PBE run on Au₉HgSn₂ (space group C2, no. 5), (100) surface plane, 8.8 Å film finished: surface energy σ = 0.42 J m-2
PET-OMat-S (machine-learned potential) run on Nb₅CN₄ (space group I4/m, no. 87), (001) surface plane, 4.4 Å film finished: surface energy σ = 1.01 J m-2
PET-MAD-S 1.6 (machine-learned potential) run on zinc-blende GaAs (space group F-43m), (110) surface, 8.1 Å film finished: surface energy σ = 0.67 J m-2 [experiment: surface energy 0.73 J/m² (single crystal, (110) face, indentation bend fracture)]
PBEsol run on MnP-type IrSi (space group Pnma), (100) surface, 11.1 Å film finished: surface energy σ = 2.86 J m-2
PBE run on B2 CoFe (space group Pm-3m), (110) surface, 10.0 Å film finished: surface energy σ = 2.32 J m-2
LDA run on ZrTiSi₄ (space group Amm2, no. 38), (010) surface plane, 3.6 Å film (remark: doubtful: it includes the strain energy of another functional's geometry) finished: surface energy σ = 2.40 J m-2
MACE-MPA-0 (machine-learned potential) run on ZnSiO₃ (space group C2/m, no. 12), (100) surface plane, 11.8 Å film finished: surface energy σ = 1.46 J m-2
RPBE run on α-quartz SiO₂, (0001) surface plane, 9.2 Å film (remark: doubtful: it includes the strain energy of another functional's geometry) finished: surface energy σ = 2.08 J m-2 [experiment: SiO2 (quartz, P3121): mean surface energy 0.78 J/m² (powder)]
rigid-ion Morse (force field) run on rutile SnO2 (space group P42/mnm), (001) surface, 4.8 Å film finished: surface energy σ = 2.68 J m-2
PBEsol run on Ti₂CN (space group R3̄m, no. 166), (112̄0) surface plane, 8.9 Å film (remark: doubtful: it includes the strain energy of another functional's geometry) finished: surface energy σ = 3.69 J m-2
PBEsol run on Ti₂CrN₃ (space group Immm, no. 71), (001) surface plane, 17.5 Å film finished: surface energy σ = 2.79 J m-2
LDA run on AuInTe₂ (space group P3m1, no. 156), (112̄0) surface plane, 4.6 Å film (remark: doubtful: it includes the strain energy of another functional's geometry) finished: surface energy σ = 0.28 J m-2
PBE run on Na6SbBi (space group P-6m2), (11-20) surface, 13.6 Å film finished: surface energy σ = 0.35 J m-2
PBE run on NaTaO₃ (space group Cmcm, no. 63), (100) surface plane, 7.2 Å film finished: surface energy σ = 0.24 J m-2
PBEsol run on wurtzite CuCl (space group P63mc), (11-20) surface, 7.4 Å film finished: surface energy σ = 0.06 J m-2
rev-vdW-DF2 run on TiWGe2Si2 (space group F222), (110) surface, 4.1 Å film (remark: doubtful: it includes the strain energy of another functional's geometry) finished: surface energy σ = 1.29 J m-2
PBE+rVV10L run on orthorhombic SrRuO₃, (001) surface plane, 5.5 Å film (remark: doubtful: it includes the strain energy of another functional's geometry) finished: surface energy σ = 1.17 J m-2
PBEsol run on HfTaC₂ (space group R3̄m, no. 166), (112̄0) surface plane, 8.0 Å film finished: surface energy σ = 3.73 J m-2
PBE run on CoAg (space group P6̄m2, no. 187), (112̄0) surface plane, 5.4 Å film finished: surface energy σ = 1.02 J m-2
PBEsol run on TiAl3-type TaGa₃, (100) surface plane, 9.5 Å film finished: surface energy σ = 1.68 J m-2
PBE run on CdZn (space group P6̄m2, no. 187), (112̄0) surface plane, 10.2 Å film finished: surface energy σ = 0.41 J m-2
PET-MAD-S 1.6 (machine-learned potential) run on TiSiC₂ (space group R3m, no. 160), (112̄0) surface plane, 9.6 Å film finished: surface energy σ = 2.05 J m-2
PBE run on InGaP2 (space group R-3m), (11-20) surface, 7.6 Å film finished: surface energy σ = 0.43 J m-2
LDA run on In₃PAs₂ (space group P3m1, no. 156), (112̄0) surface plane, 8.6 Å film (remark: doubtful: it includes the strain energy of another functional's geometry) finished: surface energy σ = 0.65 J m-2
SevenNet-l3i5+D3(BJ) (machine-learned potential) run on KAlF₄ (space group I4̄m2, no. 119), (100) surface plane, 7.3 Å film finished: surface energy σ = 0.27 J m-2
PBE run on YCoO₃ (space group R3̄c, no. 167), (112̄0) surface plane, 10.6 Å film (remark: doubtful: it includes the strain energy of another functional's geometry) finished: surface energy σ = 1.12 J m-2
PBE run on Y₂Al₂GeSi (space group Amm2, no. 38), (010) surface plane, 8.0 Å film (remark: doubtful: it includes the strain energy of another functional's geometry) finished: surface energy σ = 1.25 J m-2
LAK run on MgCd₂SeTe₂ (space group Cm, no. 8), (010) surface plane, 4.5 Å film (remark: doubtful: it includes the strain energy of another functional's geometry) finished: surface energy σ = 0.29 J m-2
PBE run on ZnGeN2 (space group R3m), (11-20) surface, 9.6 Å film (remark: doubtful: it includes the strain energy of another functional's geometry) finished: surface energy σ = 1.11 J m-2
r2SCAN+rVV10 run on In₂AsP (space group P3m1, no. 156), (112̄0) surface plane, 8.4 Å film (remark: doubtful: it includes the strain energy of another functional's geometry) finished: surface energy σ = 0.67 J m-2
PBE+D3 run on MgTe (space group P6₃mc, no. 186), (101̄0) surface plane, 11.8 Å film (remark: doubtful: it includes the strain energy of another functional's geometry) finished: surface energy σ = 0.55 J m-2
r2SCAN run on GaBP₂ (space group R3m, no. 160), (112̄0) surface plane, 5.3 Å film finished: surface energy σ = 0.93 J m-2